Simulation summary

r²SCAN+rVV10 predicts that a substitutional Ca impurity at the Sr site in Pd<sub>3</sub>Sr<sub>2</sub> in C2/c (1 out of 12) (remark: doubtful: it includes the strain energy of another functional's geometry) has a substitutional energy of -0.03 eV.